| compound | symmetry | method | result |
|---|---|---|---|
| Ba2CuTaO6 | Fm-3m | r2SCAN+U | density 7.78 g cm⁻³; decomposition energy (negative if stable) 52 meV/atom |
| K7LiTe | P-6m2 | DFT-r2SCAN | density 1.22 g cm⁻³; cohesion energy 1.48 eV/atom |
| Be6SiO8 | Cmc2_1 | DFT-r2SCAN | density 3.05 g cm⁻³; decomposition energy (negative if stable) 50 meV/atom; cohesion energy 6.29 eV/atom |
| CdCs2GeSe4 | I-42m | r2SCAN+rVV10 | density 5.01 g cm⁻³; decomposition energy (negative if stable) 19 meV/atom; cohesion energy 3.19 eV/atom |